Formula & Space group & System & Theory & Remark & Result \\
\hline
CuBiSCl$_{2}$ & Cmcm & Sn incorporated on the Bi sublattice, doped with 16.7% tin & rSCAN & doubtful: differences from other cells or methods may come from unequal k-meshes, smearings or other settings & net spin moment of the cell 0.000 μB; largest spin moment on one atom 0.000 μB \\
CsCuO & Cmcm & F substituting for O, 12.5% F & r²SCAN+D4 & - & net spin moment of the cell 1 μB; largest spin moment on one atom 0.216 μB \\
Cr2F5 & C2/c & neutral Cr vacancy (6-fold site), 28-atom cell & DFT (r2SCAN) & - & net spin moment of the cell 22 μB; largest spin moment on one atom 2.508 μB \\
GeSi5N8 & Pm & In substituting for Si (site 4 of 5), 1 in 10 & mBJ & doubtful & net spin moment of the cell 1 μB \\